Task: estimate the DFT-r2SCAN result for orthorhombic V5Fe3 intermetallic (space group No. 65) (remark: doubtful: the cells may be in different spin or electronic states, so their differences needn't come from the stated change).
Answer: ρ 6.871 g/cm3, mean NN distance 2.542 Å, unit-cell parameter a 5.873 Å, b-axis lattice constant 8.329 Å, c 4.172 Å and mean separation ⟨d⟩ between iron and its 8 closest neighbors 2.549 Å

Task: estimate the DFT-r2SCAN result for tetragonal Cd3WN4 (cadmium tungsten nitride) (space group No. 121).
Answer: ρ 7.771 g/cm3, mean NN distance 2.023 Å, unit-cell parameter a 5.016 Å, c 9.803 Å and average Cd-site bond length (4 nearest neighbors) 2.263 Å

Task: estimate the DFT-PBEsol result for tetragonal ordered Cs0.5K0.5AlPb (space group No. 99).
Answer: ρ 5.264 g/cm3, mean NN distance 3.130 Å, unit-cell parameter a 4.673 Å, c 9.251 Å and average Al-site bond length (4 nearest neighbors) 2.916 Å

Task: estimate the DFT-r2SCAN result for tetragonal La3Ag intermetallic (space group No. 123).
Answer: ρ 6.830 g/cm3, mean NN distance 3.389 Å, unit-cell parameter a 3.803 Å, c 8.818 Å and average Ag-site bond length (8 nearest neighbors) 3.293 Å

Q: What does DFT-PBEsol give for LaNiSn (space group P4/nmm)?
A: The ρ is 7.940 g/cm3, the mean NN distance is 2.689 Å, the unit-cell parameter a is 4.458 Å, the c is 6.657 Å and the average Sn-site bond length (4 nearest neighbors) is 2.617 Å.

Q: What does DFT-r2SCAN give for RbAgTe (space group P-6m2)?
A: The ρ is 5.103 g/cm3, the mean NN distance is 3.118 Å, the unit-cell parameter a is 4.799 Å, the c is 5.237 Å and the average Rb-site bond length (12 nearest neighbors) is 3.812 Å.

Task: estimate the DFT-r2SCAN result for orthorhombic Ru2B (ruthenium boride) (space group No. 58).
Answer: ρ 10.07 g/cm3, mean NN distance 2.076 Å, unit-cell parameter a 4.804 Å, b-axis lattice constant 5.026 Å, c 2.907 Å and average B-site bond length (6 nearest neighbors) 2.103 Å

Task: estimate the DFT-r2SCAN result for cubic CaYAgGa intermetallic (space group No. 216).
Answer: ρ 5.358 g/cm3, mean NN distance 3.137 Å, unit-cell parameter a 7.244 Å and average Ga-site bond length (8 nearest neighbors) 3.137 Å